Q: What does HSE06 on r2SCAN geometries give for a Zn atom (bonded to 4 O and 1 H; to 5 O without the defect; 2.08 Å from the defect) at an O vacancy holding two H (charge +2; as one H on metal and a hydroxyl; the missing O was bonded to 2 Ga and 1 Zn; nearest metals Ga at 1.8 Å, Ga at 1.9 Å, Zn at 2.1 Å, Ga at 2.5 Å and Ga at 3.7 Å) in amorphous InGaZnO_x (In/Ga/Zn molar ratio 2/1/1) (remark: such values missed their lab check; a learned potential made the glass)?
A: The quadrupole coupling C_Q of ⁶⁷Zn is -41.6 MHz.

Task: estimate the CCSD(T)//ωB97X-D3(BJ) result for gaseous ZrClBr2 (name: dibromochlorozirconium) (remark: not checked against measurements).
Answer: adiabatic ionization energy 7.76 eV and vertical electron affinity 1.42 eV

Q: What does r2SCAN+rVV10//rev-vdW-DF2 give for the dissociation of adsorbed CH₃C(C)CHC(CH₂)CH₂ into adsorbed CH₃C(C)CC(CH₂)CH₂ and H on Ru(10-15) (remark: not checked against measurements)?
A: The reaction energy (each species adsorbed separately) is 0.05 eV.

Q: What does r2SCAN on PBEsol geometries give for vacancies created by randomly removing Si atoms in hexagonal vanadium disilicide in No. 180 (9% of Si sites, equivalent to 5.8 per 100 total lattice sites)?
A: The density of states at the Fermi level is 0.48 states/(eV atom).

Task: estimate the r2SCAN meta-GGA result for polar orthorhombic ZrO₂ (space group 29) with cation-site Ba at 3.12% and compensating O vacancies on 1.56% of the O sublattice (0% biaxially strained (001) film, disorder represented by a single Zr₃₁BaO₆₃ SQS, concerted polarization flip via Pbcm as the oxygens pass between cations from one side of their plane to the other) (remark: not checked against measurements).
Answer: switching barrier 139.5 meV per formula unit, energy of the reversed state relative to the start, with the dopants left in place -0.1 meV per formula unit and spontaneous polarization (half the charge switched along c) 64.8 μC/cm²

Q: What does r2SCAN+rVV10 give for an unsupported w-ZnO(11-20) film (P6_3mc, 10 cation layers) (+2% equibiaxial strain, adsorbate-free) (remark: not checked against measurements)?
A: The effective coordination number in cation layer 1 (counted from the surface, mean of both faces) is 3.0, the effective coordination number in cation layer 2 (counted from the surface, mean of both faces) is 4.0, the effective coordination number in cation layer 3 (counted from the surface, mean of both faces) is 4.0, the effective coordination number in cation layer 4 (counted from the surface, mean of both faces) is 4.0 and the effective coordination number in cation layer 5 (counted from the surface, mean of both faces) is 4.0.

Task: estimate the RPBE-D3//r2SCAN+rVV10 result for RuCp2 adsorbed on bare Ge(100), with buckled dimers (p(2×2)) (non-dissociative adsorption, θ = 0.78 nm⁻²) (remark: the same calculation in r2SCAN+rVV10 missed its lab check; partly dissociated, with a bond stretched by over 18%).
Answer: adsorption energy (negative if bound) -0.79 eV

Task: estimate the RPBE//r2SCAN+rVV10 result for the reaction N2H4 → NHNH2* + H* (dissociative adsorption) on bare Mo(110) surface (1.12 nm² simulation cell) (remark: r2SCAN+rVV10 missed its lab check on barriers).
Answer: activation barrier (from the adsorbed state) 0.70 eV, transition-state energy (relative to the separated reactants) -0.22 eV and reverse barrier 1.80 eV

Q: What does r2SCAN+rVV10 give for the reaction O-H* + Ru(tmm)(CO)3 → O-Ru(CO)3(tmm·H)* (Ru(tmm)(CO)3 = tricarbonyl(trimethylenemethane)ruthenium) at a full inhibitor layer of 3-hexyne (bound by hexyne + H* → C6H11*; 2.5 per nm²), less one molecule per cell, on amorphous HfO₂ surface with an OH density of 6.7 nm⁻² (1.19 nm² periodic slab model) (remark: not checked against measurements; from a constrained structure, not a true saddle; one patch of a glass that a learned potential made; the true top may be higher)?
A: The transition-state energy (relative to the separated reactants) is 0.61 eV, the activation barrier (from the adsorbed state) is 1.39 eV and the shift of the transition-state energy by the inhibitor (inhibited less uninhibited surface, each at its best site) is 0.31 eV.

Q: What does rev-vdW-DF2 give for the surface reaction SiH₂OCH(CH₂N(CH₃)₂)(CH₃)(ads) → SiHOCH(CH₂N(CH₃)₂)(CH₃)(ads) + H(ads) on δ-Ni₂Si(100) (Ni termination, b < a < c setting)?
A: The Si-H distance in the transition state (breaking bond) is 2.35 Å, the magnitude of the transition state's imaginary frequency (rigid slab) is 493 cm-1, the net Bader charge on the adsorbate in the transition state is 0.21 e and the zero-point correction to the forward barrier is -0.08 eV.

Q: What does DD-r2SCAN give for a Cu interstitial (Cuᵢ) in quartz (silicon(IV) oxide) in No. 154 (total magnetic moment 1 μB for q = +2 and 0 μB for q = +1, metastable configuration at q = +1)?
A: The mass-weighted displacement ΔQ between the charge states (+2/+1) is 8.48 amu^½ Å and the largest displacement of an atom between the charge states (+2/+1) is 0.92 Å.

Q: What does r2SCAN+rVV10 give for an unsupported w-AlN(11-20) film (P6_3mc, 16 cation layers) (unpassivated) (remark: not checked against measurements)?
A: The mean bond length in cation layer 7 (counted from the surface, mean of both faces) is 1.888 Å and the mean bond length in cation layer 8 (counted from the surface, mean of both faces) is 1.888 Å.

Q: What does scalar-relativistic LDA give for a free pair of neutral lithium and rhenium atoms (lowest electronic state found, unrestricted calculation) (remark: unlike r2SCAN's)?
A: The net number of unpaired spins (0.3 Å apart) is 2, the net number of unpaired spins (0.35 Å apart) is 2, the net number of unpaired spins (0.4 Å apart) is 2, the net number of unpaired spins (0.45 Å apart) is 2, the net number of unpaired spins (0.7 Å apart) is 2 and the net number of unpaired spins (0.8 Å apart) is 2.

Q: What does TASK on r2SCAN+rVV10 geometries give for an MFM capacitor at V = 0 (film: Pca21 Hf₀.₅Zr₀.₅O₂ (111), both electrodes: Ru (0001)) (6 cation planes thick, ordered alloy, hcp Ru strained to fit the film, abrupt single-domain model, polarization counted from cubic fluorite, with 1 O added for each outermost cation at its top interface, polarized away from the top interface) (remark: not checked against measurements)?
A: The shift of the top interface's electron barrier from the stoichiometric interface's is 0.98 eV.

Task: estimate the rev-vdW-DF2 result for the reaction C2H5* + O* → CH3CH* + OH* on W(110) (remark: not checked against measurements).
Answer: reaction energy (each species adsorbed separately) 0.80 eV

Task: estimate the r2SCAN+rVV10 result for hexafluorobutadiene adsorbed on a free monolayer of MoS2 (non-dissociative adsorption, θ = 0.72 nm⁻²).
Answer: shortest nonbonded distance from adsorbate C to surface S 3.45 Å

Task: estimate the r2SCAN-D4//PBE0-D3(BJ) result for the gas-phase reaction GaH2(hmds) → GaH2 + hmds (hmds: bis(trimethylsilyl)amido) (remark: not checked against measurements).
Answer: bond dissociation enthalpy at 298 K 377.8 kJ/mol

Task: estimate the ωB97M-V//r2SCAN+rVV10 result for the reaction Al(C2H5)* + F* + C2H6(g) → Al(C2H5)2* + HF(g) at a top Al atom (originally bonded to 5 F) on AlF₃ (amorphous) (in-plane supercell area: 1.39 nm2) (remark: not checked against measurements; a state may be metastable; one site of one small amorphous model).
Answer: reaction energy of the ligand's uptake 3.10 eV

Q: What does PBEsol on r2SCAN geometries give for Fe on In's site at the coherent twin boundary on (111) in InAs in F-43m (a rotation twin, charge 0) (remark: not checked against measurements)?
A: The segregation energy (on the site nearest the fault plane, negative if bound) is -0.016 eV.

Task: estimate the r2SCAN with HSE06 band edges + a polaron self-interaction correction result for a Mg dopant on a Dy site (MgDy) in cubic dysprosium sesquioxide in No. 206 (site 8a, first coordination shell 6 × O, average site–O distance 2.28 Å) (remark: this method missed its lab check on levels).
Answer: zero phonon line (electron capture at charge 0) 4.31 eV, relaxation energy (electron capture at charge 0) 1.19 eV, mean phonon energy (electron capture at charge 0) 51 meV, lower bound on the Huang Rhys factor (electron capture at charge 0) 23.6, classical barrier to nonradiative capture (electron capture at charge 0) 2.03 eV and emission width at 300 K (electron capture at charge 0) 0.67 eV

Q: What does r2SCAN meta-GGA give for nitrogen in place of oxygen plus added hydrogen close to where amorphous Al₂O₃ meets the (001) surface of bixbyite-phase In₂O₃ (2.5 Å away from interface 1, within the bixbyite In₂O₃) (remark: one site in one model; the passivant doesn't stay bonded at the defect; not checked against measurements)?
A: The binding energy (positive if bound) relative to interstitial H 7.3 Å into the bixbyite In2O3 (Fermi level at the VBM of bixbyite In2O3) is -0.80 eV.

Task: estimate the DFT-LDA result for Zn/Si co-substituted wurtzite AlN with cation-site fractions of 8.33% Zn and 8.33% Si ((0001) layer biaxially strained by 0%, one Al₄₀Zn₄Si₄N₄₈ quasirandom cell, no configurational averaging) (remark: the same calculation in r2SCAN+rVV10 missed its lab check).
Answer: optical permittivity perpendicular to c 4.60 and optical permittivity along c 4.85

Q: What does LAK + Boltzmann transport with a constant mean free path give for CsCl-type LuRh (r2SCAN-relaxed structure) (remark: not checked against measurements)?
A: The transverse orbital magnetoresistance Δρ/ρ (averaged over three axes, with field times mean free path at 100 T nm) is 3.5 %, the transverse orbital magnetoresistance Δρ/ρ (averaged over three axes, with field times mean free path at 1000 T nm) is 66 %, the longitudinal orbital magnetoresistance Δρ/ρ (averaged over three axes, with field times mean free path at 100 T nm) is 0.30 % and the longitudinal orbital magnetoresistance Δρ/ρ (averaged over three axes, with field times mean free path at 1000 T nm) is 3.6 %.

Task: estimate the a collision-limit estimate on PBE0-D3(BJ) result for the gas-phase reaction ReCp(CO)2(NH3) → ReCp(CO)(NH3) + CO (remark: not checked against measurements).
Answer: log10 of an upper bound on the high-pressure rate constant in s⁻¹ (200 °C) -13.6, log10 of an upper bound on the high-pressure rate constant in s⁻¹ (300 °C) -8.0 and log10 of an upper bound on the high-pressure rate constant in s⁻¹ (400 °C) -4.1

Task: estimate the r2SCAN meta-GGA result for Mn at the Σ7(111) twist GB in fcc Cu (most stable solute configuration, Γ = 1/1.16 atoms/nm²).
Answer: shortest Mn-Cu distance from the solute 2.39 Å, Bader charge of the Mn solute 0.73 e, Hirshfeld magnetic moment of the Mn solute 3.96 μB and Voronoi volume of the Mn solute 12.6 Å³

Q: What does HSE06 on r2SCAN geometries give for germanium-doped InAs (F-43m) with a dopant concentration of 5.6×10²⁰ atoms/cm³ (3.12% of the indium replaced) (regular array of uncharged dopant atoms, r2SCAN+rVV10-optimized cell of the undoped host, spin-orbit effects omitted) (remark: this method missed its lab check)?
A: The calculated change in the band gap (undoped host with as many electrons in jellium) is -0.036 eV.

Task: estimate the ωB97M-V//ωB97X-D3(BJ) result for the reactant complex (RC) for the ligand-exchange reaction AlH(CH₃)₂ + Zn(C₂H₅)₂ → AlH(C₂H₅)(CH₃) + Zn(C₂H₅)(CH₃) in the gas phase (spin-zero state) (remark: not checked against measurements).
Answer: enthalpy at 298 K relative to the separated reactants -86.2 kJ/mol

Q: What does a mean-field microkinetic model on optB88-vdW//rev-vdW-DF2 (worse than guessing on published processes) give for Ir(EtCp)(CO)2/NH₃ thermal ALD of Ir on Ir(111) with an additional H₂ pulse at the end of each cycle (doses: 10 Pa for 2 s then 100 Pa for 10 s then 100 Pa for 10 s, with 5 s purges) (remark: this model missed its lab check; the precursor already loosens a ligand as it lands; the model has no sink for the precursor's carbon, so any that stays limits growth; unlimited, CVD-like growth from an endless supply of gas, with solid C favoured)?
A: The net Ir growth per cycle (300 °C) is 40 atoms/nm² and the net Ir growth per cycle (400 °C) is 320 atoms/nm².

Task: estimate the ωB97M-V//PBE0-D3(BJ) result for the gas-phase reaction [GeH2]2 → 2 GeH2 (remark: not checked against measurements; unsure, as CCSD(T) disagrees).
Answer: dissociation enthalpy at 298 K 156.8 kJ/mol, Gibbs energy of reaction at 298 K and 1 bar 113 kJ/mol, Gibbs energy of reaction at 500 K and 1 bar 83 kJ/mol and Gibbs energy of reaction at 700 K and 1 bar 55 kJ/mol

Q: What does r2SCAN+rVV10//rev-vdW-DF2 give for the reaction W(N(CH3)2)* → W(CH3NCH2)* + H* on Si-terminated tetragonal WSi2(112) (remark: the same calculation in rev-vdW-DF2 missed its lab check; the barrier may be too low, as DFT didn't follow the whole path)?
A: The activation barrier from the adsorbed reactant is 0.93 eV.

Task: estimate the r2SCAN meta-GGA result for a Zn atom (bonded to 4 O at 1.92 to 2.05 Å) in amorphous In-Ga-Zn oxide (In:Ga:Zn = 2:1:2) (defect-free, quenched sample 1) (remark: such values missed their lab check; a learned potential made the glass).
Answer: quadrupole coupling C_Q of ⁶⁷Zn 19.4 MHz and field-gradient asymmetry η 0.55

Q: What does r2SCAN+rVV10 give for one Cl2 molecule in methyl-terminated OSG (SiCOH) with Me/Si ≈ 0.67 (Si₂₇C₁₈O₄₅H₅₄ cell) (at the limiting aperture of a single model cell, centered 1.96 Å from the closest atom of the undeformed glass, with a nearest contact of 2.62 Å from diffusant Cl to network H) (remark: not checked against measurements; the glass is a bond-switching model; for the intact gas, which may also react with the glass; a lower path may be missing)?
A: The barrier to permeation (highest point of the easiest path through the glass, relative to the free gas) is 0.11 eV, the barrier to diffusion (highest point of the easiest path through the glass, relative to the lowest site) is 0.60 eV and the zero-point correction to the barrier to permeation is 0.03 eV.